Simulation summary

At the PBEsol level, Mg6SSe4Te (P3m1) shows a mean electron effective mass of 0.20 m_e.

According to PBEsol, CsRb3P2Br10 (Pmm2) (at 0.5 GPa) (remark: doubtful) has a mean electron effective mass of 0.59 m_e.

As measured, BaTiO3 (P4mm) has an electron mass of 6.5 m_e (n-type). According to AM05, orthorhombic barium titanium oxide has a mean electron effective mass of 0.71 m_e.

According to r2SCAN, Cd5Zn2Se2Te5 (R3m) has a mean electron effective mass of 0.11 m_e.

At the PBEsol level, KAlSiO<sub>4</sub> (I-4, tetragonal) (-1% (001) biaxial strain) shows a mean electron effective mass of 0.50 m_e.

According to PBEsol, Sr<sub>2</sub>TaNbN<sub>2</sub>O<sub>4</sub> (P4cc, tetragonal) has a mean electron effective mass of 0.52 m_e.

At the TASK level, PbZrO<sub>3</sub> (lead zirconium oxide) (R-3c, rhombohedral) (+4.5% [1-100]/[0001] shear strain) shows a mean electron effective mass of 0.38 m_e.

According to PBEsol, Hf<sub>2</sub>GeSiO<sub>8</sub> (I-4, tetragonal) (+1% (001) biaxial strain) has a mean electron effective mass of 1.23 m_e.